First-principles data

ilmenite-type BaTiO3 (stress-free, space group R-3) was studied in r2SCAN+rVV10 (remark: not checked against measurements; the ilmenite-type cell's phonons weren't tested), where its smallest unit cell dimension equals 5.419 Å, its median of the lattice constants a, b and c equals 5.419 Å, its largest unit cell length equals 16.753 Å, its volume per formula unit equals 71.00 Å3 and its greatest distance of any atom from its ideal site equals 0.37 Å. Within r²SCAN, the Σ5 (001) twist grain boundary in bcc Ta (remark: this method missed its lab check) is found to have a GBE of 1.249 J/m2 and an excess volume per area, ΔV/A of 0.31 Å. Within RPBE ΔSCF on r2SCAN+rVV10 geometries, an N atom (in C4H12N2Si; bonded to 2 C and Si, and to Ru of the surface) of reacted SiH2(NMe2)2 (split into C4H12N2Si (on O and Ru) and 2 × H (on Ru)) on Ru(0001) surface with a 1/4 ML p(2×2) oxygen adlayer in hcp hollow sites (coverage 0.99 per nm²) (remark: not checked against measurements; other products may be lower) is found to have a core-level N 1s binding-energy shift (relative to N bonded to 2 C and Si in gaseous SiH2(NMe2)2, after adding the adsorbate-free surface's work function) of -0.20 eV. the gas-phase dissociative electron attachment e⁻ + Si(OMe)(OEt) → Si(OMe) + OEt⁻ was studied in PBE0-D3(BJ)//ωB97X-D3(BJ) (remark: not checked against measurements), where its minimum energy thermochemically required for the reaction at 0 K equals 3.04 eV.